DFT results

An O atom (bonded to 3 In and 1 Ga; 3.91 Å from the defect) at an O vacancy holding one H (charge -1; as H on metal; the missing O was bonded to 3 In; nearest metals In at 1.6 Å, In at 2.1 Å, In at 2.2 Å, Ga at 2.9 Å and Ga at 3.5 Å) in a-InGaZnO$_{4}$ (cooling rate 3 K/ps) was studied in LAK on r2SCAN geometries (remark: such values missed their lab check; a learned potential made the glass; metals trap two of the electrons, and in HSE06 such forms are almost never as stable as charge +1), where its C_Q(¹⁷O) equals -1.77 MHz.